{"compound": "Fr4AuCl3", "space_group": "Cmmm", "system": "neutral Fr interstitial, 32-atom cell", "method": "GGA-PBEsol", "remark": "doubtful", "total spin magnetic moment of the cell [μ_B]": 0.500, "maximum local spin moment [μ_B]": 0.029}
{"compound": "orthorhombic Ag3PSe4", "space_group": "#31", "system": "P-site Cr (Cr_P), 1 of 4 replaced", "method": "r²SCAN", "total spin magnetic moment of the cell [μ_B]": 1.001, "maximum local spin moment [μ_B]": 2.022}
{"compound": "tetragonal magnesium cadmium zinc oxide Mg2CdZnO4", "space_group": "#115", "system": "neutral Zn vacancy (V_Zn), 32-atom simulation cell", "method": "PBEsol+D3(BJ)", "total spin magnetic moment of the cell [μ_B]": 2, "maximum local spin moment [μ_B]": 0.447}
{"compound": "orthorhombic ordered BaSe0.25Te0.75", "space_group": "#47", "system": "Te-site P (P_Te) (site 2 of 2), 1 of 12 replaced", "method": "GGA-PBEsol", "total spin magnetic moment of the cell [μ_B]": 1, "maximum local spin moment [μ_B]": 0.520}
{"compound": "Sc2S3", "space_group": "C2/c", "system": "neutral Sc vacancy (site 1 of 2), 30-atom cell", "method": "WC", "remark": "doubtful: the moment doesn't fit the electron count, so bands are partly filled on this k-mesh", "total spin magnetic moment of the cell [μ_B]": 1.74, "maximum local spin moment [μ_B]": 0.280}
{"compound": "triclinic Na4NiTeO6", "space_group": "#2", "system": "neutral O vacancy (V_O) (site 3 of 6), 48-atom simulation cell", "method": "r2SCAN+rVV10", "total spin magnetic moment of the cell [μ_B]": 8, "maximum local spin moment [μ_B]": 1.664}
{"compound": "Pb3O4", "space_group": "P42/mbc", "system": "Cr substituting for Pb (6-fold site), 1 in 12", "method": "r2SCAN+rVV10", "total spin magnetic moment of the cell [μ_B]": 2, "maximum local spin moment [μ_B]": 1.830}
{"compound": "FeNbF6", "space_group": "Fm-3m", "system": "In substituting for Nb, 1 in 4", "method": "HSE", "total spin magnetic moment of the cell [μ_B]": 14, "maximum local spin moment [μ_B]": 3.798}
{"compound": "monoclinic aluminum thiophosphate", "space_group": "#12", "system": "neutral P interstitial (P_i), 48-atom simulation cell", "method": "rVV10", "remark": "doubtful: the cell isn't fully relaxed", "total spin magnetic moment of the cell [μ_B]": 1, "maximum local spin moment [μ_B]": 0.232}
{"compound": "Ba3Sc4O9", "space_group": "R-3m", "system": "Rb substituting for Ba (9-fold site), 16.7% Rb", "method": "rev-vdW-DF2", "remark": "doubtful: the moment doesn't fit the electron count, so bands are partly filled on this k-mesh", "total spin magnetic moment of the cell [μ_B]": 0.754, "maximum local spin moment [μ_B]": 0.117}
{"compound": "alpha-tungstic oxide", "space_group": "#130", "system": "W-site Rh (Rh_W), 1 of 8 replaced", "method": "AM05", "remark": "doubtful: the moment doesn't fit the electron count, so bands are partly filled on this k-mesh", "total spin magnetic moment of the cell [μ_B]": 2.777, "maximum local spin moment [μ_B]": 1.025}
{"compound": "tetragonal NpAsTe", "space_group": "#129", "system": "Te-site Sb (Sb_Te), 25% Sb substitution", "method": "HSE", "total spin magnetic moment of the cell [μ_B]": 13.26, "maximum local spin moment [μ_B]": 3.786}
{"compound": "cubic ordered Zr0.75Ti0.25O2", "space_group": "#215", "system": "O-site N (N_O) (4-fold site), 6.25% N substitution", "method": "r²SCAN", "total spin magnetic moment of the cell [μ_B]": 1, "maximum local spin moment [μ_B]": 0.490}
{"compound": "HgZn5Te6", "space_group": "P-4m2", "system": "neutral Zn vacancy (site 2 of 3), 24-atom cell", "method": "r²SCAN", "remark": "doubtful: the moment doesn't fit the electron count, so bands are partly filled on this k-mesh", "total spin magnetic moment of the cell [μ_B]": 0.735, "maximum local spin moment [μ_B]": 0.151}
{"compound": "orthorhombic ordered MgS0.25Te0.75", "space_group": "#25", "system": "S-site As (As_S), 1 of 4 replaced", "method": "r2SCAN+D3(BJ)-ATM", "total spin magnetic moment of the cell [μ_B]": 1, "maximum local spin moment [μ_B]": 0.445}
{"compound": "monoclinic potassium sodium indium bromide K2NaInBr4", "space_group": "#10", "system": "Na-site Ca (Ca_Na), 1 of 4 replaced", "method": "r2SCAN+rVV10", "remark": "doubtful: the moment doesn't fit the electron count, so bands are partly filled on this k-mesh", "total spin magnetic moment of the cell [μ_B]": 0.667, "maximum local spin moment [μ_B]": 0.048}
{"compound": "TaV3O10", "space_group": "P-4m2", "system": "N substituting for O (next to 1 V), 5% N", "method": "rVV10", "total spin magnetic moment of the cell [μ_B]": 1, "maximum local spin moment [μ_B]": 0.440}
{"compound": "double perovskite NaMgLaWO6", "space_group": "#12", "system": "Na-site Sr (Sr_Na), 1 of 4 replaced", "method": "r2SCAN+D3(BJ)", "total spin magnetic moment of the cell [μ_B]": 1, "maximum local spin moment [μ_B]": 0.173}
{"compound": "monoclinic Ge2VF8", "space_group": "#12", "system": "neutral F vacancy (Vac_F) (next to 1 Ge), 33-atom simulation cell", "method": "rVV10", "total spin magnetic moment of the cell [μ_B]": 4, "maximum local spin moment [μ_B]": 1.135}
{"compound": "In3Ga4AsSb6", "space_group": "Cm", "system": "neutral Ga vacancy (site 3 of 4), 42-atom cell", "method": "r2SCAN+rVV10", "remark": "doubtful: the moment doesn't fit the electron count, so bands are partly filled on this k-mesh", "total spin magnetic moment of the cell [μ_B]": 1.208, "maximum local spin moment [μ_B]": 0.137}
{"compound": "monoclinic CaFeSbO5", "space_group": "#15", "system": "neutral Fe vacancy (V_Fe), 32-atom simulation cell", "method": "GGA-PBEsol", "total spin magnetic moment of the cell [μ_B]": 6, "maximum local spin moment [μ_B]": 3.250}
{"compound": "monoclinic In7GaP7Sb", "space_group": "#8", "system": "neutral In vacancy (V_In) (site 5 of 7), 32-atom simulation cell", "method": "r²SCAN", "remark": "doubtful: the moment doesn't fit the electron count, so bands are partly filled on this k-mesh", "total spin magnetic moment of the cell [μ_B]": 1.998, "maximum local spin moment [μ_B]": 0.377}
{"compound": "monoclinic indium bismuth oxide InBiO4", "space_group": "#13", "system": "O-site N (N_O) (next to 2 Bi and 1 In), 1 of 16 replaced", "method": "PBEsol+SOC", "total spin magnetic moment of the cell [μ_B]": 1.075, "maximum local spin moment [μ_B]": 0.613, "max. abs. orbital moment on a single atom [μ_B]": 0.004}
{"compound": "monoclinic tantalum telluride TaTe3", "space_group": "#11", "system": "neutral Te vacancy (V_Te) (site 5 of 6), 32-atom simulation cell", "method": "N12", "remark": "doubtful", "total spin magnetic moment of the cell [μ_B]": 0.001}